Compound  Space group  Case  Theory  Remark  Result
Mn3ZnC2  P63/mmc  Ni substituting for Mn (3-fold site), 1 in 24  PBEsol+DMFT  -  highest long-lived on-site d-electron moment in the paramagnetic (PM) phase 1.855 μ_B; maximum short-time (τ = 0) d-shell moment 2.521 μ_B
Ag$_5$Al$_3$  Cm  H$_{i}$[0] defect, 32-atom cell  DFT (r2SCAN)  -  maximum atomic displacement in the host lattice 0.087 angstrom
M-type LuTaO$_4$  -  Ir$_{Lu}$ defect, 1 in 4  hybrid DFT (HSE06)  -  substitutional energy 10.1 eV
HfTa$_4$C$_5$  I4/mmm  (001) face, 11.2 Å film  DFT (PBEsol)  -  electronic DOS in a window of about ±0.2 eV centered on the Fermi energy 0.455 states/eV per atom
Ni$_2$GaSi  P4/mmm  Zn$_{Ni}$ defect, 1 in 16  SOGGA  -  electronic DOS in a window of about ±0.4 eV centered on the Fermi energy 0.270 states/eV per atom
ordered W$_{0.75}$Mo$_{0.25}$C  -  slab cut parallel to the (100) plane, about 7 Å thick ({11-20} on the underlying hexagonal axes), with Cr for the outermost Mo  hybrid DFT (HSE06)  -  magnetization M 0.1 μ_B/atom
K$_2$TaRuO$_6$  Fm$\bar{3}$m  -  TM  not the ground state  electronic DOS in a window of about ±0.4 eV centered on the Fermi energy 0.358 states/eV per atom; spin polarisation of the electronic states near the Fermi level 21.20 %; maximum site-projected spin moment 0.988 μ_B
NiAs-type AlP  -  Ir$_{Al}$ defect, 1 in 24  SOGGA  -  electronic DOS in a window of about ±0.4 eV centered on the Fermi energy 0.176 states/eV per atom
ordered PtSe$_{1.4}$Te$_{0.6}$  Cm  nanosheet, 2 layers  mBEEF  doubtful  conduction band minimum below the vacuum level 5.2 eV
YAg8  I4/mmm  (100) surface, 8.8 Å film  DFT (r2SCAN)  -  electron work function 4.3 eV
cubic Mg$_2$Si  -  Mo$_{Mg}$ defect, 1 in 16  AM05+SOC  doubtful: the moment doesn't fit the electron count, so bands are partly filled on this k-mesh  net spin magnetisation per cell 1.747 μ_B; maximum site-projected spin moment 0.861 μ_B; largest orbital moment magnitude on any atom 0.015 μ_B
ScHfZrAl3  Imm2  -  DFT (r2SCAN)  -  average nearest-neighbor distance around Hf (CN = 12) 2.990 angstrom